{"formula": "Sc₂RuGa₃", "sg": "P6₃/mmc", "xc": "r2SCAN meta-GGA", "ρλ product along the least favorable axis [×10⁻¹⁶ Ω m²]": 29.3, "degree of spin polarization of the current [%]": -14}
{"formula": "CsCoPdF6", "sg": "Imma", "xc": "r2SCAN+U", "E(VB) − E(VB−1) in the spin channel of the valence-band maximum [eV]": 0.17}
{"formula": "KAsSeS", "sg": "Cc", "xc": "HSE06 hybrid DFT", "theoretical direct gap E_g^dir [eV]": 2.27, "theoretical E_g (with SOC) [eV]": 2.24}
{"formula": "Ce₈Gd₂O₁₉", "sg": "P-4m2", "xc": "r2SCAN meta-GGA", "principal component of the electric field gradient at the gadolinium site [×10²¹ V/m²]": -12.1, "η of the EFG at Gd": 0.37, "Gd NQCC (absolute value) [MHz]": 370, "highest Gd NQR frequency [MHz]": 189}
{"formula": "BaSn₂P₂", "sg": "R-3m", "xc": "r2SCAN+rVV10", "DOS at the Fermi level [per eV per atom]": 0.014}
{"formula": "Pd9GaSn2", "sg": "I4mm", "xc": "r2SCAN meta-GGA", "ΔH_f [eV per atom]": -0.48}
{"formula": "Ti6Ru5Ga", "sg": "Immm", "xc": "r2SCAN meta-GGA", "Ti 3d electron count per atom (filled states)": 2.8, "E_F-referenced center of mass of the occupied Ti 3d partial DOS [eV]": -2.69, "Ru 4d electron count per atom (filled states)": 7.3, "E_F-referenced center of mass of the occupied Ru 4d partial DOS [eV]": -3.19, "Ga 4s electron count per atom (filled states)": 1.2, "E_F-referenced center of mass of the occupied Ga 4s partial DOS [eV]": -7.67}
{"formula": "BiGa₂AlSe₆", "sg": "C2/c", "xc": "r2SCAN+rVV10", "principal component of the electric field gradient at the bismuth site [×10²¹ V/m²]": 8.93, "η of the EFG at Bi": 0.04, "Bi NQCC (absolute value) [MHz]": 91.1, "highest Bi NQR frequency [MHz]": 15.2, "principal component of the electric field gradient at the gallium site [×10²¹ V/m²]": -6.52, "η of the EFG at Ga": 0.31}
{"formula": "BaSr₄Ir", "sg": "C2/m", "xc": "r2SCAN meta-GGA", "density of states at the Fermi level with spin-orbit coupling [per eV per atom]": 0.64}
{"formula": "La₂CoCuZn", "sg": "P2₁/m", "xc": "r2SCAN meta-GGA", "real part of the dielectric constant at a wavelength of 633 nm": -5.1, "ε″(633 nm)": 23}
{"formula": "K₂PdPuO₆", "sg": "I4/mmm", "xc": "HSE06 hybrid DFT", "theoretical VBM–CBM gap [eV]": 0.00}
{"formula": "Ti₄TaAl₃", "sg": "P4/mmm", "xc": "r2SCAN meta-GGA", "incompressibility [GPa]": 125}
{"formula": "Na₃ThTi₂Te₆", "sg": "C2/m", "xc": "HSE06 hybrid DFT", "theoretical VBM–CBM gap [eV]": 0.80}
{"formula": "Ca₂Pd₄SnSi₃", "sg": "P-4m2", "xc": "r2SCAN meta-GGA", "principal component of the electric field gradient at the calcium site [×10²¹ V/m²]": 1.08, "η of the EFG at Ca": 0.13, "Ca NQCC (absolute value) [MHz]": 1.06, "highest Ca NQR frequency [MHz]": 0.227, "principal component of the electric field gradient at the tin site [×10²¹ V/m²]": -16.5, "η of the EFG at Sn": 0.00}
{"formula": "Y₆Ag₅Al", "sg": "Cmmm", "xc": "r2SCAN meta-GGA", "imaginary part of the interband dielectric function at 0.5 eV": 77, "imaginary part of the interband dielectric function at 0.75 eV": 47, "imaginary part of the interband dielectric function at 1 eV": 27, "imaginary part of the interband dielectric function at 1.25 eV": 16, "imaginary part of the interband dielectric function at 1.5 eV": 12, "imaginary part of the interband dielectric function at 2 eV": 10}
{"formula": "Rb₃Np₃SnSe₈", "sg": "P2/m", "xc": "r2SCAN+rVV10", "atomic volume [Å^3/atom]": 33.0}